1. Ni₂CeSiGe (No. 107), shear strain of +3.38% between the [001] and [110] directions: SevenNet-l3i5 (machine-learned potential) E(ε) − E(0) 2.831 meV/atom, shear stress τ 1.674 GPa
2. LiTl2Bi3Se6 (C2/m), -0.75% biaxial strain in the (010) plane: PET-OMat-S (machine-learned potential) E(ε) − E(0) 0.640 meV/atom, average in-plane normal stress (+ tensile, − compressive) -0.483 GPa
3. ordered In₀.₇₅Ga₀.₂₅Se₀.₅S₀.₅ (No. 156), under biaxial strain of +3% in the (0001) plane, other dimensions fixed: PET-MAD-S 1.6+D3(BJ) (machine-learned potential) E(ε) − E(0) 14.76 meV/atom, average in-plane normal stress (+ tensile, − compressive) 2.762 GPa
4. ordered In₀.₅Ga₀.₅Sb (No. 156), uniaxial [11̄00] strain of +3%: PET-OMAD-S (machine-learned potential) E(ε) − E(0) 4.827 meV/atom, σ (uniaxial, tension positive) 1.634 GPa
5. BiSbTe3, sheet, +0.5% biaxial strain in its plane: PET-MAD-S 1.6 (machine-learned potential) E(ε) − E(0) 0.309 meV/atom, average in-plane stress (tensile positive) 0.302 N/m
6. RbZn4As3 (P4/mmm), -0.8% uniaxial strain along [110]: PBEsol+D3(BJ) E(ε) − E(0) 0.238 meV/atom, σ (uniaxial, tension positive) -0.404 GPa
7. defect chalcopyrite Ga₂CdSe₄ (No. 82), under biaxial strain of -0.5% in the (001) plane: SevenNet-l3i5 (machine-learned potential) E(ε) − E(0) 0.151 meV/atom, average in-plane normal stress (+ tensile, − compressive) -0.179 GPa
8. BiTl₂SbSe₄ (No. 12), under biaxial strain of +1% in the (010) plane: PBEsol E(ε) − E(0) 1.341 meV/atom, average in-plane normal stress (+ tensile, − compressive) 0.785 GPa